Simulation summary

When CH₃CH(CH₃)NCH₂/NiSi(010) (Ni/Si-terminated, axis convention b < a < c) is calculated with rev-vdW-DF2, the zero-point energy change on adsorption (ΔZPE) is 0.06 eV, the Bader charge on the adsorbate (net) is -1.26 e, the work-function difference between the surface with and without the adsorbate, one adsorbate per 1.16 nm² is -0.66 eV and the highest adsorbate normal-mode frequency (harmonic approximation) is 3016 cm^-1.